NiSi (MnP-type), (101) twin boundary, Mn on Ni site, one solute atom per 1.01 nm² | GGA-PBEsol (remark: not checked against measurements) | energy of the solute at its most stable segregation site minus that on a substitutional site in bulk NiSi 0.69 eV